Computed values

When Ba$_{2}$AgCuS$_{4}$ (P4/mmm, tetragonal) is calculated with hybrid DFT (HSE06), the energy of formation is -1.2 eV per atom.
When ScPd$_{2}$Mg$_{2}$ (P$\bar{3}$m1, trigonal) is calculated with DFT (r2SCAN), the energy of formation is -0.6 eV per atom.
When HfSi (Pnma) is measured, the formation enthalpy is -142.26 kJ/mol. We ran vdW-DF3-opt2 on FeB-type HfSi (Pnma) (remark: doubtful: it includes the strain energy of another functional's geometry) and found that its energy of formation is -0.8 eV per atom.
When Fr$_{3}$ScF$_{6}$ (I4/m, tetragonal) is calculated with PBEsol+SOC (remark: doubtful: it includes the strain energy of another functional's geometry), the energy of formation is -3.2 eV per atom.